Relaxed structures from a DFT study of Al on Si's site next to Pt on Si's site in Si (Fd-3m)

They can include metastable forms and reference structures, such as a clean host or a free molecule. Learned potentials proposed many of the starting structures, and made any amorphous part.

A periodic cell (AlPtSi254, charge +1), relaxed in DD-r2SCAN (8.5% exact exchange):
256
Lattice="-10.8755 10.8755 10.8755 10.8755 -10.8755 10.8755 10.8755 10.8755 -10.8755" pbc="T T T"
Si 10.872 10.873 -10.874
Si 9.511 9.516 -9.513
Si 10.873 8.158 -8.157
Si 9.516 6.797 -6.798
Si 9.511 12.232 -6.796
Si 10.874 5.437 -5.439
Si 16.307 5.438 -5.436
Si 8.158 8.157 -5.438
Si 5.432 10.871 -5.427
Si 9.519 4.077 -4.078
Si 14.951 4.077 -4.076
Si 6.802 6.798 -4.078
Si 12.234 6.798 -4.079
Si 9.516 9.517 -4.078
Si 6.798 12.237 -4.075
Si 4.078 14.955 -4.078
Si 4.106 9.545 -3.994
Si 5.436 2.719 -2.71
Si 10.877 2.72 -2.719
Si 16.31 2.717 -2.716
Si 2.736 5.426 -2.707
Si 8.16 5.439 -2.72
Si 13.593 5.438 -2.719
Si 5.471 8.166 -2.698
Si 10.874 8.158 -2.718
Si 2.727 10.91 -2.698
Si 8.159 10.878 -2.717
Si 5.439 13.598 -2.717
Si 2.72 16.313 -2.718
Si 9.514 1.362 -1.363
Si 14.952 1.356 -1.355
Si 20.387 1.356 -1.355
Si 6.798 4.082 -1.363
Si 12.234 4.078 -1.359
Si 17.668 4.075 -1.355
Si 4.087 6.827 -1.358
Si 9.519 6.798 -1.358
Si 14.951 6.795 -1.358
Si 1.388 9.526 -1.358
Si 1.359 14.958 -1.358
Si 1.356 20.39 -1.358
Si 6.821 9.521 -1.337
Si 4.082 12.26 -1.337
Si 5.435 0 0
Si 10.873 0.003 -0.004
Si 16.308 -0.004 0.008
Si 2.724 2.718 0.001
Si 8.156 2.719 0
Si 13.594 2.72 0
Si 19.029 2.717 0.003
Si -0.001 5.438 0.01
Si 5.436 5.43 0.001
Si 10.877 5.438 0
Si 16.31 5.435 0.002
Si 2.719 8.158 0.013
Si 8.17 8.157 0.013
Si 13.593 8.156 0.001
Si 5.44 10.879 0.003
Si 2.718 13.609 0.013
Si 0 16.316 0
Si 2.717 19.031 0.001
Si 4.074 -1.358 1.358
Si 14.946 -1.366 1.369
Si 1.352 1.362 1.358
Si 6.792 1.363 1.357
Si 12.231 1.361 1.358
Si 17.668 1.356 1.363
Si -1.364 4.075 1.363
Si 4.073 4.081 1.361
Si 9.514 4.082 1.357
Si 14.952 4.074 1.363
Si 1.358 6.797 1.366
Si 6.795 6.804 1.358
Si 12.235 6.796 1.36
Si -1.358 9.512 1.361
Si 4.083 9.522 1.366
Si 9.525 9.518 1.37
Si 1.366 12.234 1.358
Si 6.799 12.238 1.364
Si -1.357 14.953 1.357
Si 4.079 14.964 1.37
Si 1.357 17.674 1.36
Si 5.433 -2.718 2.719
Si 2.718 0.003 2.717
Si 8.153 0.003 2.716
Si 13.583 -0.005 2.724
Si 19.024 -0.004 2.724
Si -0.004 2.717 2.722
Si 5.435 2.72 2.72
Si 10.873 2.723 2.717
Si 16.308 2.711 2.724
Si -2.721 5.435 2.722
Si 2.717 5.438 2.724
Si 8.153 5.437 2.717
Si 13.594 5.437 2.719
Si -0.001 8.156 2.724
Si 5.437 8.158 2.723
Si 10.88 8.154 2.723
Si -2.719 10.874 2.72
Si 2.719 10.876 2.723
Si 8.156 10.875 2.721
Si -0.002 13.591 2.717
Si 5.436 13.595 2.721
Si -2.716 16.312 2.717
Si 2.716 16.319 2.723
Si 12.149 -1.33 4.049
Si 4.075 -4.075 4.08
Si 9.514 -4.049 4.069
Si 1.356 -1.357 4.076
Si 6.79 -1.353 4.073
Si 17.662 -1.366 4.085
Si 4.074 1.362 4.077
Si 9.493 1.384 4.073
Si 14.946 1.35 4.085
Si 1.356 4.077 4.08
Si 6.786 4.088 4.077
Si 12.234 4.08 4.078
Si 17.668 4.074 4.079
Si -1.362 6.795 4.08
Si 4.076 6.8 4.081
Si 9.513 6.799 4.078
Si -4.077 9.513 4.077
Si 1.361 9.515 4.081
Si 6.798 9.518 4.082
Si -1.351 12.225 4.077
Si 4.079 12.237 4.082
Si -4.055 14.932 4.073
Si 1.36 14.952 4.078
Si 2.716 -2.717 5.436
Si 8.143 -2.718 5.437
Al 13.588 -2.725 5.444
Si -0.002 0.001 5.437
Si 5.433 0.001 5.437
Si 10.854 0.034 5.429
Si -2.719 2.719 5.438
Si 2.717 2.719 5.439
Si 8.143 2.734 5.438
Si 13.594 2.721 5.438
Si -5.438 5.437 5.437
Si -0.001 5.438 5.439
Si 5.432 5.443 5.44
Si 10.874 5.438 5.436
Si -2.72 8.156 5.439
Si 2.72 8.159 5.44
Si 8.155 8.156 5.439
Si -5.438 10.872 5.437
Si 0.004 10.871 5.44
Si 5.439 10.878 5.438
Si 10.875 10.87 5.439
Si -2.705 13.582 5.438
Si 2.717 13.594 5.439
Si 8.155 13.594 5.432
Si -5.405 16.293 5.429
Si 9.516 -6.796 6.812
Si 6.789 -4.078 6.798
Pt 12.182 -4.129 6.849
Si 4.075 -1.361 6.795
Si 9.514 -1.35 6.768
Si 1.357 1.359 6.796
Si 6.798 1.358 6.79
Si 12.234 1.366 6.797
Si -1.36 4.078 6.797
Si 4.078 4.077 6.796
Si 9.514 4.082 6.797
Si -4.08 6.796 6.796
Si 1.359 6.798 6.798
Si 6.796 6.799 6.799
Si 12.235 6.797 6.797
Si -1.362 9.517 6.796
Si 4.08 9.519 6.8
Si 9.514 9.515 6.8
Si -4.081 12.236 6.79
Si 1.36 12.234 6.799
Si 6.798 12.237 6.804
Si 8.146 -5.437 8.156
Si 5.432 -2.72 8.157
Si 10.863 -2.7 8.169
Si 2.716 -0.004 8.152
Si 8.155 0 8.165
Si 0 2.72 8.155
Si 5.439 2.716 8.158
Si 10.876 2.724 8.155
Si -2.719 5.439 8.155
Si 2.72 5.437 8.157
Si 8.156 5.44 8.156
Si -5.443 8.154 8.152
Si -0.002 8.158 8.157
Si 5.437 8.158 8.158
Si 10.875 8.156 8.157
Si -8.159 10.87 8.157
Si -2.723 10.878 8.158
Si 2.719 10.876 8.158
Si 8.154 10.873 8.159
Si 12.219 -6.796 9.515
Si 9.516 -4.093 9.515
Si 1.36 -1.358 9.518
Si 6.795 -1.363 9.514
Si 4.079 1.349 9.507
Si -1.357 1.363 9.517
Si 9.519 1.362 9.513
Si -4.076 4.082 9.517
Si 1.359 4.077 9.513
Si 6.799 4.077 9.513
Si -6.797 6.799 9.518
Si -1.362 6.798 9.513
Si 4.078 6.797 9.515
Si 9.515 6.798 9.516
Si -4.09 9.518 9.507
Si 1.358 9.517 9.515
Si 6.793 9.516 9.521
Si -6.802 12.234 9.514
Si 8.155 -2.713 10.877
Si -0.002 0.002 10.879
Si 5.436 -0.001 10.875
Si 10.866 0 10.876
Si -2.72 2.719 10.876
Si 2.718 2.707 10.861
Si 8.156 2.719 10.876
Si -5.437 5.437 10.879
Si 0.001 5.439 10.871
Si 5.439 5.437 10.872
Si -2.732 8.157 10.861
Si 2.718 8.157 10.873
Si 8.156 8.157 10.875
Si 6.798 -4.085 12.233
Si 4.079 -1.362 12.233
Si 1.365 1.361 12.237
Si 6.799 1.355 12.232
Si -1.357 4.082 12.233
Si 4.082 4.057 12.211
Si -4.078 6.804 12.237
Si 1.359 6.798 12.229
Si 6.798 6.794 12.233
Si -1.382 9.521 12.211
Si 5.439 -2.719 13.592
Si 2.719 -0.003 13.594
Si -0.009 2.719 13.595
Si 5.44 2.716 13.592
Si -2.72 5.43 13.595
Si 2.727 5.417 13.561
Si 5.432 8.146 13.599
Si -0.022 8.166 13.561
Si 4.083 1.353 14.948
Si 1.388 4.078 14.945
Si 4.106 6.713 14.925
Si 4.08 -4.081 14.952
Si 1.361 -1.362 14.956
Si -1.358 1.358 14.958
Si -4.081 4.081 14.958
Si 2.72 -2.721 16.312
Si 2.719 2.706 16.313
Si -0.012 5.426 16.295
Si 4.087 4.078 17.644
Si 4.076 -1.362 17.67
Si 1.358 1.353 17.673
Si -0.001 2.709 19.032

A periodic cell (AlPtSi254, net moment 1 μB), relaxed in DD-r2SCAN (8.5% exact exchange):
256
Lattice="-10.8755 10.8755 10.8755 10.8755 -10.8755 10.8755 10.8755 10.8755 -10.8755" pbc="T T T"
Si 9.515 9.518 -9.513
Si 10.874 8.157 -8.155
Si 8.156 10.877 -8.155
Si 9.514 6.799 -6.794
Si 14.952 6.795 -6.794
Si 6.797 9.518 -6.795
Si 12.234 9.515 -6.795
Si 6.797 14.951 -6.799
Si 10.868 5.435 -5.434
Si 16.313 5.435 -5.437
Si 8.158 8.159 -5.434
Si 13.591 8.153 -5.435
Si 5.436 10.876 -5.437
Si 8.154 13.592 -5.439
Si 14.952 4.079 -4.077
Si 6.798 6.799 -4.077
Si 12.23 6.797 -4.074
Si 4.079 9.517 -4.075
Si 9.519 9.517 -4.073
Si 6.797 12.234 -4.077
Si 4.078 14.949 -4.075
Si 5.44 2.714 -2.712
Si 10.868 2.722 -2.721
Si 16.313 2.719 -2.721
Si 8.156 5.44 -2.717
Si 13.594 5.44 -2.716
Si 5.441 8.159 -2.716
Si 10.882 8.162 -2.709
Si 2.717 10.875 -2.716
Si 8.157 10.877 -2.718
Si 5.437 13.591 -2.717
Si 2.717 16.293 -2.702
Si 4.078 1.356 -1.354
Si 9.514 1.362 -1.357
Si 14.952 1.362 -1.361
Si 1.366 4.074 -1.363
Si 6.798 4.079 -1.357
Si 12.23 4.083 -1.36
Si 4.082 6.791 -1.366
Si 9.519 6.8 -1.357
Si 1.356 9.515 -1.358
Si 6.803 9.516 -1.355
Si 4.078 12.232 -1.356
Si 6.796 14.95 -1.357
Si 1.356 14.941 -1.348
Si 4.073 17.647 -1.334
Si 1.353 20.384 -1.349
Si 0 0 0.004
Si 5.438 -0.001 0.005
Si 10.874 0.001 0
Si 16.308 0.004 0.002
Si 2.721 2.718 0.003
Si 8.158 2.722 0.003
Si 13.591 2.721 -0.003
Si 0.003 5.435 -0.004
Si 5.441 5.44 0.002
Si 10.882 5.448 0.006
Si 2.718 8.152 -0.005
Si 8.169 8.164 0.007
Si 5.44 10.874 0.002
Si 2.717 13.586 0.008
Si -0.001 16.312 0.002
Si 5.439 16.298 0.016
Si 2.718 19.027 0.008
Si 4.076 -1.36 1.363
Si 9.515 -1.357 1.361
Si 14.951 -1.356 1.36
Si 1.362 1.358 1.361
Si 6.797 1.362 1.361
Si 12.234 1.362 1.358
Si 17.676 1.36 1.356
Si -1.35 4.07 1.357
Si 4.079 4.082 1.361
Si 9.519 4.084 1.36
Si 14.953 4.078 1.356
Si 1.356 6.799 1.358
Si 6.803 6.802 1.36
Si 12.243 6.811 1.367
Si 4.079 9.513 1.356
Si 9.536 9.524 1.367
Si 1.354 12.23 1.363
Si 6.8 12.233 1.361
Si 4.075 14.944 1.37
Si -1.362 14.954 1.361
Si 1.357 17.669 1.365
Si 5.433 -2.717 2.723
Si 10.875 -2.715 2.719
Si 16.313 -2.714 2.718
Si 2.718 -0.001 2.721
Si 8.155 0.001 2.72
Si 13.594 0.002 2.718
Si 0.004 2.714 2.72
Si 5.436 2.72 2.72
Si 10.875 2.72 2.719
Si 16.314 2.719 2.715
Si -2.708 5.424 2.717
Si 2.717 5.441 2.719
Si 8.157 5.439 2.72
Si 13.596 5.437 2.719
Si -0.008 8.16 2.717
Si 5.44 8.158 2.718
Si 10.89 8.166 2.738
Si 2.717 10.873 2.717
Si 8.163 10.876 2.72
Si -0.006 13.593 2.721
Si 5.44 13.589 2.723
Si 2.716 16.31 2.723
Si 14.953 -4.073 4.075
Si 6.8 -1.363 4.079
Si 12.238 -1.358 4.077
Si -1.359 1.358 4.079
Si 4.079 1.358 4.079
Si 9.516 1.36 4.078
Si 14.954 1.36 4.077
Si 1.359 4.08 4.077
Si 6.797 4.079 4.077
Si 12.235 4.078 4.078
Si -1.365 6.798 4.075
Si 4.078 6.8 4.076
Si 9.519 6.798 4.078
Si 14.952 6.794 4.082
Si 1.354 9.52 4.074
Si 6.8 9.518 4.077
Si 12.231 9.499 4.147
Si -1.369 12.235 4.079
Si 4.076 12.234 4.078
Si 1.354 14.953 4.082
Si 16.315 -5.431 5.433
Si 8.164 -2.725 5.438
Si 13.597 -2.716 5.437
Si 0 0 5.439
Si 5.438 -0.004 5.439
Si 10.88 0.001 5.434
Si 2.718 2.719 5.438
Si 8.154 2.717 5.436
Si 13.593 2.719 5.438
Si -0.004 5.44 5.436
Si 5.437 5.439 5.435
Si 10.872 5.432 5.439
Si 16.311 5.433 5.437
Si -2.725 8.157 5.446
Si 2.717 8.165 5.429
Si 8.158 8.156 5.437
Si -0.006 10.878 5.436
Si 5.44 10.88 5.433
Si -2.742 13.586 5.43
Si 2.716 13.594 5.438
Si 13.579 8.119 5.466
Si -5.474 10.796 5.524
Si 10.857 10.859 5.457
Si 6.8 -4.082 6.796
Si 12.241 -4.082 6.793
Si 4.078 -1.363 6.798
Si 9.526 -1.362 6.789
Si 1.36 1.359 6.797
Si 6.797 1.358 6.795
Si 12.234 1.358 6.799
Si -1.362 4.077 6.793
Si 4.078 4.081 6.793
Si 9.513 4.074 6.796
Si -4.081 6.788 6.801
Si 1.356 6.809 6.785
Si 6.796 6.799 6.793
Si 12.229 6.768 6.821
Si -1.362 9.517 6.797
Si 4.075 9.527 6.787
Si 9.499 9.515 6.816
Si -4.092 12.223 6.802
Si 1.354 12.238 6.797
Si 6.798 12.237 6.796
Si -6.781 14.937 6.78
Si -1.376 14.948 6.792
Si -6.821 9.445 6.857
Si 13.597 -5.449 8.146
Si 8.167 -0.002 8.144
Si 2.717 5.455 8.137
Si 5.439 8.173 8.142
Si 8.164 -5.442 8.153
Si 5.44 -2.722 8.155
Si 10.879 -2.723 8.154
Si 2.72 0 8.157
Si -0.003 2.72 8.151
Si 5.435 2.718 8.153
Si 10.872 2.717 8.16
Si -2.718 5.433 8.158
Si 8.158 5.439 8.152
Si -5.43 8.118 8.195
Si -0.001 8.159 8.155
Si 10.873 8.152 8.16
Si -8.157 10.863 8.172
Si -2.719 10.869 8.163
Si 2.716 10.88 8.153
Si 8.147 10.877 8.166
Si 6.8 -6.799 9.512
Si 4.078 -4.074 9.521
Si 9.518 -4.08 9.515
Si 1.368 -1.352 9.53
Si 6.813 -1.359 9.497
Si -1.357 1.359 9.517
Si 4.076 1.363 9.513
Si 9.511 1.356 9.517
Si 1.354 4.102 9.487
Si 6.795 4.082 9.508
Si -1.363 6.8 9.515
Si 4.073 6.822 9.491
Si 9.513 6.795 9.519
Si -4.08 9.512 9.524
Si 1.357 9.521 9.513
Si 6.79 9.52 9.521
Si 2.704 2.747 10.839
Si 5.445 5.476 10.837
Si 8.164 -8.157 10.869
Si 5.44 -5.44 10.873
Si 2.737 -2.702 10.893
Si 8.154 -2.721 10.874
Si 0.015 0.019 10.885
Si 5.455 -0.006 10.85
Si 10.867 -0.002 10.879
Si -2.718 2.718 10.875
Si 8.15 2.727 10.876
Si -0.003 5.441 10.871
Si -2.719 8.156 10.881
Si 2.718 8.164 10.87
Si 8.157 8.162 10.875
Si 6.813 -4.098 12.235
Si 4.15 -1.364 12.231
Si 9.5 -1.355 12.239
Si 1.355 1.428 12.218
Si 6.776 1.358 12.23
Si -1.377 4.097 12.234
Si 4.054 4.137 12.165
Si -4.086 6.802 12.239
Si 1.353 6.807 12.228
Si 6.796 6.805 12.231
Si 5.401 2.805 13.516
Si 5.455 -2.745 13.589
Si 8.134 0.008 13.602
Si -0.018 2.738 13.578
Si -2.729 5.447 13.596
Si 8.157 5.444 13.589
Si 2.719 5.453 13.583
Al 2.773 0.069 13.663
Si 1.378 4.061 14.926
Si 6.784 4.083 14.943
Si 6.777 -1.365 14.953
Si -1.35 1.358 14.953
Pt 4.265 1.423 15.018
Si -4.077 4.077 14.956
Si -1.35 6.79 14.951
Si -2.713 2.715 16.31
Si 2.756 2.682 16.276
Si 0.018 5.425 16.31
Si 1.379 1.332 17.655
Si -1.349 4.072 17.666
Si 0.018 2.715 19.019
Si -1.35 1.356 20.384

A periodic cell (AlPtSi254, charge -1), relaxed in DD-r2SCAN (8.5% exact exchange):
256
Lattice="-10.8755 10.8755 10.8755 10.8755 -10.8755 10.8755 10.8755 10.8755 -10.8755" pbc="T T T"
Si 9.515 9.52 -9.513
Si 10.875 8.159 -8.153
Si 8.154 10.877 -8.155
Si 9.514 6.803 -6.798
Si 14.951 6.792 -6.793
Si 6.796 9.517 -6.794
Si 10.858 5.431 -5.433
Si 8.158 8.159 -5.433
Si 13.589 8.151 -5.434
Si 5.436 10.876 -5.434
Si 8.152 13.593 -5.44
Si 14.951 4.08 -4.076
Si 6.794 6.797 -4.081
Si 12.225 6.793 -4.074
Si 4.077 9.516 -4.073
Si 9.52 9.516 -4.072
Si 6.798 12.233 -4.075
Si 4.079 14.949 -4.074
Si 10.858 2.723 -2.725
Si 8.152 5.438 -2.718
Si 13.594 5.443 -2.714
Si 5.442 8.157 -2.716
Si 10.883 8.163 -2.706
Si 2.714 10.874 -2.713
Si 8.161 10.878 -2.714
Si 5.436 13.59 -2.715
Si 2.717 16.29 -2.698
Si 9.514 1.359 -1.354
Si 14.951 1.364 -1.364
Si 1.368 4.072 -1.369
Si 6.794 4.076 -1.359
Si 12.225 4.083 -1.363
Si 4.08 6.785 -1.371
Si 9.518 6.798 -1.358
Si 6.805 9.515 -1.354
Si 4.077 12.231 -1.353
Si 6.797 14.945 -1.353
Si 1.355 14.938 -1.347
Si 4.075 17.622 -1.308
Si 1.352 20.383 -1.345
Si -0.001 0 0.006
Si 5.438 -0.002 0.005
Si 10.875 0.003 0.003
Si 16.308 0.005 0
Si 2.723 2.718 0
Si 8.158 2.723 0.003
Si 13.589 2.722 -0.006
Si 5.442 5.441 0.001
Si 10.883 5.451 0.007
Si 2.717 8.149 -0.007
Si 8.175 8.167 0.01
Si 5.442 10.874 0.003
Si 2.714 13.582 0.012
Si -0.003 16.311 0.003
Si 5.439 16.28 0.035
Si 2.718 19.023 0.011
Si 4.077 -1.361 1.364
Si 9.515 -1.357 1.364
Si 14.952 -1.355 1.358
Si 1.363 1.359 1.361
Si 6.796 1.363 1.361
Si 12.236 1.362 1.36
Si 17.677 1.361 1.353
Si -1.35 4.072 1.356
Si 4.077 4.084 1.36
Si 9.52 4.085 1.36
Si 14.952 4.08 1.354
Si 1.35 6.802 1.358
Si 6.805 6.803 1.359
Si 12.246 6.815 1.368
Si 4.077 9.512 1.355
Si 9.548 9.526 1.369
Si 1.346 12.229 1.365
Si 6.805 12.231 1.364
Si 4.074 14.932 1.382
Si 1.356 17.668 1.367
Si 5.433 -2.719 2.724
Si 10.875 -2.713 2.719
Si 16.314 -2.714 2.717
Si 2.72 0 2.721
Si 8.154 0.002 2.721
Si 13.595 0.002 2.719
Si 0.004 2.715 2.72
Si 5.436 2.722 2.72
Si 10.876 2.721 2.719
Si 16.314 2.72 2.712
Si -2.709 5.427 2.716
Si 2.714 5.444 2.717
Si 8.161 5.442 2.722
Si 13.598 5.44 2.72
Si -0.02 8.165 2.716
Si 5.442 8.16 2.717
Si 10.905 8.174 2.747
Si 2.714 10.872 2.716
Si 8.173 10.877 2.721
Si -0.016 13.591 2.723
Si 5.443 13.584 2.729
Si 2.713 16.306 2.727
Si 1.36 -1.359 4.081
Si 6.802 -1.366 4.08
Si 12.239 -1.358 4.078
Si -1.359 1.359 4.079
Si 4.081 1.359 4.079
Si 9.516 1.36 4.078
Si 14.956 1.36 4.078
Si 1.359 4.08 4.078
Si 6.798 4.082 4.076
Si 12.237 4.079 4.077
Si 17.671 4.077 4.076
Si -1.369 6.799 4.08
Si 4.077 6.803 4.074
Si 9.526 6.803 4.075
Si 14.95 6.798 4.085
Si 1.346 9.522 4.072
Si 6.805 9.52 4.075
Si -1.388 12.235 4.079
Si 4.075 12.234 4.078
Si 1.347 14.951 4.083
Si 8.168 -2.73 5.437
Si 13.599 -2.719 5.437
Si 0 0 5.44
Si 5.438 -0.007 5.439
Si 10.88 0 5.434
Si 2.719 2.719 5.438
Si 8.152 2.716 5.436
Si 13.595 2.718 5.438
Si -0.005 5.441 5.434
Si 5.436 5.442 5.434
Si 10.871 5.429 5.439
Si 16.311 5.435 5.438
Si -2.732 8.159 5.444
Si 2.713 8.169 5.426
Si 8.162 8.158 5.436
Si -0.016 10.88 5.435
Si 5.443 10.885 5.427
Si -2.778 13.578 5.421
Si 2.713 13.595 5.439
Si 13.574 8.117 5.475
Si 10.872 10.853 5.456
Si -5.545 10.752 5.582
Si 6.803 -4.083 6.797
Si 12.244 -4.088 6.791
Si 4.077 -1.365 6.799
Si 9.526 -1.363 6.791
Si 1.361 1.358 6.798
Si 6.796 1.356 6.796
Si 12.235 1.359 6.799
Si -1.362 4.075 6.792
Si 4.079 4.082 6.792
Si 9.513 4.073 6.794
Si -4.079 6.784 6.807
Si 1.355 6.81 6.782
Si 6.797 6.804 6.789
Si 12.228 6.763 6.822
Si -1.366 9.515 6.8
Si 4.074 9.538 6.776
Si 9.504 9.518 6.812
Si -4.11 12.191 6.803
Si 1.347 12.239 6.794
Si 6.803 12.239 6.794
Si -1.397 14.938 6.782
Si -6.819 9.386 6.913
Si 13.606 -5.461 8.133
Si 8.171 -5.445 8.15
Si 8.167 -0.004 8.146
Si -0.004 2.72 8.148
Si 8.158 5.441 8.148
Si 2.717 5.459 8.133
Si 5.439 8.191 8.124
Si 2.713 10.883 8.15
Si 5.442 -2.722 8.157
Si 10.881 -2.727 8.153
Si 2.722 0.001 8.159
Si 5.435 2.719 8.154
Si 10.871 2.715 8.159
Si -2.717 5.429 8.16
Si -5.429 8.081 8.232
Si -0.003 8.159 8.154
Si 10.872 8.151 8.161
Si -8.157 10.852 8.174
Si -2.719 10.871 8.167
Si 8.152 10.879 8.164
Si -5.432 13.582 8.158
Si 5.44 13.596 8.153
Si 6.803 -6.797 9.511
Si 4.076 -4.069 9.526
Si 9.517 -4.078 9.516
Si 1.37 -1.351 9.534
Si 6.807 -1.353 9.503
Si 12.225 -1.361 9.521
Si -1.35 1.356 9.522
Si 4.075 1.366 9.517
Si 9.507 1.361 9.517
Si 1.352 4.103 9.482
Si 6.797 4.088 9.503
Si -1.362 6.799 9.516
Si 4.075 6.848 9.465
Si 9.513 6.796 9.518
Si -4.077 9.506 9.529
Si 1.356 9.524 9.512
Si 6.792 9.525 9.517
Si -6.798 12.228 9.518
Si 2.699 2.755 10.836
Si 5.447 5.513 10.8
Si 8.168 -8.158 10.865
Si 5.442 -5.437 10.873
Si 10.881 -5.442 10.868
Si 2.744 -2.691 10.904
Si 8.15 -2.72 10.875
Si 0.029 0.028 10.894
Si 5.453 0 10.86
Si 10.856 -0.003 10.884
Si -2.713 2.717 10.877
Si 8.144 2.725 10.877
Si -0.003 5.442 10.87
Si -2.718 8.154 10.885
Si 2.718 8.168 10.867
Si 8.158 8.166 10.873
Si 4.057 4.194 12.105
Si 6.807 -4.092 12.241
Si 1.385 1.415 12.236
Si 6.75 1.393 12.238
Si -1.371 4.093 12.237
Si 9.509 4.081 12.234
Si -4.084 6.797 12.244
Si 1.352 6.811 12.227
Si 6.798 6.81 12.225
Si 4.14 -1.342 12.252
Si 9.477 -1.344 12.25
Si 5.333 2.863 13.47
Si 5.453 -2.734 13.595
Si 8.096 0.018 13.612
Si -0.003 2.737 13.572
Si -2.723 5.445 13.598
Si 8.156 5.448 13.59
Si 2.719 5.454 13.572
Al 2.834 0.131 13.726
Si 1.409 4.04 14.929
Si 6.765 4.083 14.909
Si 4.078 6.799 14.947
Si 1.385 -1.358 15.009
Si 6.749 -1.355 14.988
Si -1.334 1.358 14.952
Pt 4.401 1.435 15.028
Si -4.073 4.075 14.958
Si -1.341 6.783 14.954
Si 2.818 2.628 16.224
Si -2.703 2.713 16.308
Si -5.436 5.434 16.315
Si 0.037 5.411 16.299
Si 5.443 5.439 16.301
Si 1.408 1.334 17.635
Si 4.097 4.043 17.638
Si -1.337 4.069 17.664
Si 0.036 2.704 19.006
Si -1.341 1.359 20.378
